Calculated properties

1. BiICl2 [No. 12], (001)-oriented surface, against: InP: HSE06, with the vacuum from r²SCAN+rVV10 ionisation energy by HSE06 7.36 eV, electron affinity by HSE06 4.09 eV